DFT results

According to PBEsol, a neutral Au vacancy (site 1 of 2) in Sr2Au3Bi (space group Fmmm) (36-atom cell) has an electronic density of states near the Fermi level (within about 0.4 eV) of 0.317 states/eV per atom.